Computed values

Ti4SnBiN2 (space group #187), neutral Ti monovacancy (site 1 of 2), 32-atom cell | r2SCAN+rVV10 | density of states within about 0.4 eV of the Fermi level 0.598 states/eV per atom
Hf2ZrSnSe8 (space group #10) | optB88-vdW | density of states within about 0.4 eV of the Fermi level 0.223 states/eV per atom
TiMo5PtAl (space group #25), neutral Ti monovacancy, 32-atom cell | HSE12 (remark: doubtful: the average over energy may be far from the value at the Fermi level itself, and can even change the other way) | density of states within about 0.4 eV of the Fermi level 0.573 states/eV per atom
TiPt5P (space group P4/mmm), neutral Ti-on-P antisite, 28-atom cell | r2SCAN meta-GGA | density of states within about 0.4 eV of the Fermi level 0.524 states/eV per atom
Sr4FePtO8 (space group #65) | r2SCAN meta-GGA | density of states within about 0.4 eV of the Fermi level 0.293 states/eV per atom | spin polarisation near the Fermi level 0.30 % | largest spin moment on one atom 3.388 μB
NiNb2S6 (space group #12), neutral interstitial Nb, 27-atom cell | HSE06 hybrid DFT | density of states within about 0.4 eV of the Fermi level 0.193 states/eV per atom
Pt4Ni4Ge5Si3 (space group #8), Co substituting for Ni (next to 3 Ge and 3 Si), 1 in 8 | HSE12s | density of states within about 0.4 eV of the Fermi level 0.235 states/eV per atom
IrPtSi (space group F-43m) | HSE06 hybrid DFT | density of states within about 0.4 eV of the Fermi level 0.226 states/eV per atom
Cu7Sn (space group #225), neutral Cu antisite on the Sn site, 32-atom cell | HSE06 hybrid DFT | density of states within about 0.4 eV of the Fermi level 0.212 states/eV per atom
hP12-WB2 (space group #194), Bi substituting for W, 1 in 16 | DFT-LDA | density of states within about 0.4 eV of the Fermi level 0.287 states/eV per atom
La4Ni3Sb8 (space group #42), Ga substituting for Sb (site 3 of 3), 1 in 16 | r2SCAN meta-GGA | density of states within about 0.4 eV of the Fermi level 0.515 states/eV per atom
Ta2MoRh9 (space group P4/mmm), neutral Rh vacancy (site 4 of 4), 48-atom cell | r2SCAN meta-GGA | density of states within about 0.4 eV of the Fermi level 0.609 states/eV per atom
Zr5Pb3Sb (space group #193), Al substituting for Pb, 1 in 12 | r2SCAN meta-GGA | density of states within about 0.4 eV of the Fermi level 0.491 states/eV per atom
Au2Cu3Zn3 (space group #47) | HSE06 hybrid DFT | density of states within about 0.4 eV of the Fermi level 0.218 states/eV per atom
Ca2Zn3 (space group #71), Al substituting for Zn (site 1 of 2), 4.76% Al | HISS | density of states within about 0.4 eV of the Fermi level 0.421 states/eV per atom
W2TiMoTe8 (space group #1), neutral Te monovacancy (site 3 of 4), 24-atom cell | rVV10 | density of states within about 0.4 eV of the Fermi level 0.585 states/eV per atom